Task: estimate the DFT-HSE06 result for Mg on the Ni site (Mg_{Ni}) (site 2 of 2) in BaNi4O8 in R-3m (sublattice concentration 1/8).
Answer: total spin magnetic moment of the cell 2 μB

Task: estimate the DFT-r2SCAN result for Se on the Sb site (Se_{Sb}) in In6P2As3Sb in P-4m2 (sublattice concentration 1/4).
Answer: substitution energy -0.38 eV

Task: estimate the DFT-r2SCAN result for neutral Mg on the La site (Mg_{La}) in MgLa2Zn in Fm-3m (32 atoms/cell).
Answer: mean radial displacement of the defect's first coordination shell (positive outward) -0.123 Å and maximum host-atom displacement Δr_max 0.148 Å

Task: estimate the MS-B86bl result for a neutral missing Ta atom (Va_{Ta}) (site 3 of 3) in Ta3V4Sn in P4/mmm (32-site supercell, all Δμ = 0 relative to the elemental phases) (remark: doubtful: it includes the strain energy of another functional's geometry).
Answer: defect formation enthalpy ΔHf 2.92 eV

Q: What does evGW0@r2SCAN give for a neutral H interstitial in antifluorite Na2Se in Fm-3m (24-atom cell)?
A: The calculated largest eigenvalue gap in the neighborhood of the Fermi level is 2.272 eV and the calculated energy gap between occupied and unoccupied states is 2.272 eV.

Q: What does DFT-HSE06 give for Y3NiSn5 in P31m?
A: The density of states within about 0.4 eV of the Fermi energy is 0.470 states/eV per atom.

Task: estimate the r2SCAN+rVV10 result for the (0 1 0) surface of CoPTe in P2_1/c (d_slab = 14.4 Å).
Answer: γ_surf 1.33 J/m2

Q: What does DFT-r2SCAN give for Cl on the S site (Cl_{S}) (2-fold site) in a sheet of tin sesquisulfide (Sn2S3) (sublattice concentration 1/18)?
A: The unit-cell edge length a is 3.705 Å, the cell parameter along the b axis is 10.70 Å, the vertical height h between the lowest and highest atoms is 3.959 Å, the mean distance between the dopant and its 2 nearest neighbours is 2.725 Å and the relative change in area per atom is 0.224 %.

Q: What does DFT-PBEsol give for WRu3Si2 in P4/mmm?
A: The ΔHf is -0.51 eV atom⁻¹.

Task: estimate the PBEsol+D3 result for AsSCl in P3m1.
Answer: calculated electronic band gap 1.34 eV

Task: estimate the optB86b-vdW result for Cr on the W site (Cr_{W}) in WTi2SiC4 in P3m1 (sublattice concentration 1/4) (remark: doubtful: it includes the strain energy of another functional's geometry).
Answer: substitution energy -0.47 eV

Task: estimate the evGW0@r2SCAN result for In2Al2PAs3 in P3m1.
Answer: calculated largest eigenvalue gap in the neighborhood of the Fermi level 1.343 eV and calculated energy gap between occupied and unoccupied states 1.343 eV

Task: estimate the TASK result for KLi2Sb in Pmmn.
Answer: directional harmonic mean hole mass ⟨1/mh*⟩⁻¹ 0.487 m_0

Task: estimate the OFR2 result for K on the Hf site (K_{Hf}) in Hf2Ge in I4/mcm (sublattice concentration 1/16).
Answer: density of states within about 0.4 eV of the Fermi energy 0.645 states/eV per atom

Q: What does HSE12s give for the (0 0 1) surface of Y2FeC2 in C2/m (d_slab = 22.5 Å) (remark: doubtful: it includes the strain energy of another functional's geometry)?
A: The γ_surf is 1.95 J/m2.

Task: estimate the DFT-HSE06 result for AgIn2AsS2 in I-4m2.
Answer: calculated largest eigenvalue gap in the neighborhood of the Fermi level 0.799 eV and calculated energy gap between occupied and unoccupied states 0.799 eV